When the recoil ejection of HfF5 from the surface of rearranged form of amorphous HfO2 with F, then modified (O replaced by 2 F: 3.3 per nm²) (kick away from the surface along its normal, on HfF5 as a whole incl. bridging ligands, 1 Hf-O, 1 Hf-F and 4 F-Hf anchoring bonds, Hf 2.21 Å below the topmost atom, 1.19 nm² cell, 0 K) is calculated with r²SCAN molecular dynamics (remark: not checked against measurements; it probably comes clear as an ion, and the cost of making it neutral is counted; may be off, as the trajectory didn't conserve energy well; a learned potential made the glass; the threshold for a recoil of one of its atoms alone could be quite different), the recoil energy at the ejection threshold is 15.7 eV and the threshold recoil energy normalized to the frozen-atom removal energy is 1.08.
When the recoil ejection of SiCl from the surface of Si(100)(2×1) with H–Si–Si–H dimers after replacement of H by Cl to a coverage of 1.7 × 10¹⁴ atoms/cm² (entire SiCl fragment knocked perpendicularly away from the surface, initially held by 3 Si–Si bonds with its Si atom 1.95 Å lower than the highest atom, lateral cell area 1.18 nm², 0 K) is calculated with r²SCAN molecular dynamics (remark: this method missed its lab check on differences between elements' cohesive energies; may be off, as the trajectory didn't conserve energy well; the threshold for a recoil of one of its atoms alone could be quite different), the recoil energy at the ejection threshold is 9.89 eV and the threshold recoil energy normalized to the frozen-atom removal energy is 1.57.